Simulation summary

Y2Ru3Ga (R-3m) | r²SCAN | crystallographic density Dx 8.51 g/cm³ | energy of cohesion 5.45 eV per atom | DOS(EF) 0.596 per eV per atom
RbAlSi2O6 (P21) | r²SCAN | crystallographic density Dx 2.83 g/cm³ | decomposition energy (negative if stable) 49 meV/atom | energy of cohesion 6.07 eV per atom
AuSbO3 (C2/m) | r2SCAN+rVV10 | crystallographic density Dx 8.02 g/cm³ | decomposition energy (negative if stable) 76 meV/atom | energy of cohesion 4.03 eV per atom | DOS(EF) 0.03 per eV per atom
La2Ge2Se (R-3m) | r2SCAN+rVV10 | crystallographic density Dx 6.49 g/cm³ | decomposition energy (negative if stable) 5 meV/atom | energy of cohesion 5.25 eV per atom | DOS(EF) 0.39 per eV per atom
Os2AlSi (Fm-3m) | PBEsol | crystallographic density Dx 14.02 g/cm³ | DOS(EF) 0.46 per eV per atom
C3HSe (Cmcm) | r2SCAN+D4 | crystallographic density Dx 2.61 g/cm³ | decomposition energy (negative if stable) 353 meV/atom
B5C2N5 (P3m1) | r²SCAN | crystallographic density Dx 3.50 g/cm³ | decomposition energy (negative if stable) 141 meV/atom | energy of cohesion 6.85 eV per atom
ZrCl3 (P-62m) | r2SCAN+D4 | crystallographic density Dx 3.01 g/cm³ | decomposition energy (negative if stable) 3 meV/atom [measured: ZrCl3 (hexagonal): density = 3 g/cm³]
SrPdH3 (Pm-3m) | r²SCAN | crystallographic density Dx 5.86 g/cm³ | DOS(EF) 0.13 per eV per atom
Sr2(BN2)(N3) (R-3m) | PBEsol | crystallographic density Dx 2.99 g/cm³
PrPdSb (F-43m) | r²SCAN | crystallographic density Dx 7.93 g/cm³ | decomposition energy (negative if stable) -85 meV/atom
Na2PdBr6 (P-31m) | r2SCAN+rVV10 | crystallographic density Dx 3.95 g/cm³ | energy of cohesion 2.67 eV per atom
HfNCl (P4/nmm) | r2SCAN+rVV10 | crystallographic density Dx 7.52 g/cm³ | energy of cohesion 6.22 eV per atom
LiZnAuBr4 (Pc) | r2SCAN+rVV10 | crystallographic density Dx 4.91 g/cm³ | decomposition energy (negative if stable) 100 meV/atom | energy of cohesion 2.73 eV per atom
La7RePt2 (Cmc21) | PBEsol | crystallographic density Dx 9.00 g/cm³ | DOS(EF) 1.15 per eV per atom
DyRh3B2 (P6/mmm) | r²SCAN | crystallographic density Dx 10.47 g/cm³ | decomposition energy (negative if stable) -3 meV/atom | DOS(EF) 0.35 per eV per atom